Simulation summary

Co₂PtNi₂Al₅(101) slab (#123), t_film = 5.5 Å
functional: PBEsol
E_surf: 2.4 J m-2

Mn₂Fe₄Co(11-20) slab (#160), t_film = 3.6 Å
functional: PBEsol
remark: doubtful
N(E) within ~0.2 eV of E_F: 1.139 states/eV per atom
near-E_F spin polarization: -22.04 %
largest on-site spin moment: 3.360 μ_B

Au₄GaSnSb₂(100) slab (#139), t_film = 8.4 Å
functional: PBEsol
vacuum work function: 4.5 eV

Sr₃PbTe₄(110) slab (#123), t_film = 13.1 Å
functional: PBEsol
electron affinity: 3.0 eV

InSiTe3 (P-31m), Tl substituting for Si, 25% Tl
functional: r2SCANh
remark: doubtful: the run may have ended in a false, metastable or unconverged electronic or spin state
computed maximum bandgap in the neighbourhood of the Fermi energy: 0.543 eV

Hf5ZnSb3 (P63/mcm), neutral Zn vacancy, 36-atom cell, from the pure elements
functional: optPBE-vdW
remark: doubtful: it includes the strain energy of another functional's geometry
E_form: 1.2 eV

Ge₂SbTe₄(110) slab (#12), t_film = 3.9 Å
functional: PBEsol
N(E) within ~0.2 eV of E_F: 0.518 states/eV per atom

FeRhCoGa (F-43m), Zn substituting for Ga, 1 in 8
functional: r2SCAN
total spin moment per cell: 39.24 μ_B
largest on-site spin moment: 3.211 μ_B